Simulation summary

Task: estimate the r²SCAN+rVV10//rev-vdW-DF2 result for MoI₄(a) → MoI₃(a) + I(a) on the Mo(110) surface with a preadsorbed silicon density of 10.7 atoms/nm² (1.12 nm² cell) (remark: the same calculation in rev-vdW-DF2 missed its lab check on clean surfaces' barriers).
Answer: transition-state energy referenced to the vapor-phase reactant -3.12 eV